Computed values

1. CuNiY in Pmma, orthorhombic: WC (remark: doubtful: it includes the strain energy of another functional's geometry) energy of formation -0.28 eV/atom
2. ThCo, (001) film, about 8 Å thick: r2SCAN+rVV10 work function 3.42 eV
3. In3Te4 in R-3m: r2SCAN+rVV10 density of states within about 0.4 eV of the Fermi level 0.204 states/eV per atom
4. MnO₂ in Pnnm, orthorhombic, neutral Liᵢ, simulation box of 24 atoms: r2SCAN density of states within about 0.4 eV of the Fermi level 0.159 states/eV per atom, net spin moment of the cell 0.049 μB, largest spin moment on one atom 2.693 μB
5. W₅NbTa₂ in P2/m, monoclinic, Hf_Ta (next to 2 Nb, 2 Ta and 4 W), 12.5% Hf-doped: r2SCAN density of states within about 0.4 eV of the Fermi level 0.592 states/eV per atom
6. 2H-GaP, Ga-site vanadium, 1 in every 18 substituted: PBEsol net spin moment of the cell 2 μB, largest spin moment on one atom 1.610 μB
7. Co₂Si (110) surface in Pnma, orthorhombic, 7.3 Å slab: PBEsol work function 4.74 eV
8. La₆PAs₅ in C2/m, monoclinic: HSE06 (remark: doubtful: it includes the strain energy of another functional's geometry) energy of formation -1.81 eV/atom
9. PtY₂As₂, (112̄0)-cut slab, approximately 8 Å thick, indexed in the ordered unit cell, with Pd on the outermost Pt sites: r2SCAN ionization energy 3.83 eV
10. TaNbN2 in P3m1: LDA density of states within about 0.4 eV of the Fermi level 0.207 states/eV per atom
11. CoIrMn₆ in P6̄m2, hexagonal, neutral v_Mn (site 2 of 2), simulation box of 24 atoms: r2SCAN density of states within about 0.4 eV of the Fermi level 1.145 states/eV per atom
12. Ru₅Hf₄Y (110) surface in P4/mmm, tetragonal, 9.1 Å slab: r2SCAN mean distance to the nearest neighbour 2.708 Å, distance between the film's outermost nuclei 7.556 Å, shortest distance between two atoms 2.634 Å
13. Bi₂O₂Se in I4/mmm, tetragonal, Cd_Bi, 1 in every 10 substituted: PBEsol largest spin moment on one atom 0.174 μB
14. antiperovskite InSm₃N, Tl_In, 1 in every 8 substituted: r2SCAN density of states within about 0.4 eV of the Fermi level 1.628 states/eV per atom, spin polarisation near the Fermi level 58.58 %, net spin moment of the cell 136.4 μB, largest spin moment on one atom 5.399 μB
15. SnRu (110) surface in Pm3̄m, cubic, 4.5 Å slab: HSE06 work function 4.54 eV
16. Ag₄Pd₅Mg (101) surface in P4/mmm, tetragonal, 6.2 Å slab: PBEsol surface energy 1.62 J/m2
17. TiPt in P4/mmm, (110) surface, 5.9 Å film: PET-MAD-S 1.6 (machine-learned potential) surface energy 2.22 J/m2
18. W₃Ta, (010)-cut slab, ~9 Å thick ({110} of the parent cubic lattice), outermost Ta replaced by Nb: r2SCAN computed band gap 0.00 eV
19. Y₄Sb₃Bi in Pm3̄m, cubic, neutral v_Y (next to 6 Sb), relative to the pure elements, supercell of 32 atoms: PBEsol defect formation energy 4.86 eV
20. Ta4PtNi in P4/mcc: r2SCAN+rVV10 energy of formation -0.34 eV/atom
21. Ga₃Au₄La₂Si in C222, orthorhombic, In_Au (site 1 of 3), 1 in every 12 substituted: HSE06 density of states within about 0.4 eV of the Fermi level 0.367 states/eV per atom
22. Al₂CuAg₃ (110) surface in P4mm, tetragonal, 10.7 Å slab: PBEsol work function 4.54 eV
23. Pd₃Ti₅ (110) surface in P4/mmm, tetragonal, 6.1 Å slab: SevenNet-0 (machine-learned potential) surface energy 1.58 J/m2
24. NbPdCu4 in F-43m: r2SCAN+SOC density of states within about 0.4 eV of the Fermi level 0.512 states/eV per atom
25. V₃TeSe in Cmcm, orthorhombic: LDA (remark: doubtful: it includes the strain energy of another functional's geometry) energy of mixing from V3Te2 and V3Se2 in the I4/mmm structure 0.406 meV/atom
26. double perovskite NbAlSr₂O₆, Y_Nb, 1 in every 4 substituted: r2SCAN+D3(BJ)-ATM (remark: doubtful: it includes the strain energy of another functional's geometry) substitution energy 4.61 eV
27. Sr3SiCl2 in Immm: HSE06 lattice constant a 4.576 Å, lattice constant b 6.158 Å, lattice constant c 13.54 Å, density 3.150 g/cm³, mean distance to the nearest neighbour 3.070 Å, shortest distance between two atoms 3.048 Å
28. SnGe₅Si₈ in Cm, monoclinic, neutral Sn_Ge (next to 1 Ge, 1 Si and 2 Sn), relative to the pure elements, supercell of 28 atoms: r2SCAN+SOC (remark: doubtful: it includes the strain energy of another functional's geometry) defect formation energy 0.63 eV
29. Zr₃HfS₆Se₂ in P2/m, monoclinic: HISS+SOC computed widest gap near the Fermi level 1.466 eV, computed gap between filled and empty levels 1.466 eV
30. Al₂CoHf in P4/mmm, tetragonal: r2SCAN density of states within about 0.4 eV of the Fermi level 0.507 states/eV per atom, spin polarisation near the Fermi level -14.70 %, largest spin moment on one atom 0.856 μB
31. BiGa₃ (0001) surface in P6₃/mmc, hexagonal, 9.2 Å slab: LDA work function 4.22 eV
32. Ir4Pt5 in I4/mmm, neutral Pt vacancy (next to 6 Ir and 6 Pt), 27-atom cell: r2SCAN mean outward shift of the defect site's first shell of neighbours -0.078 Å, largest shift of a host atom 0.140 Å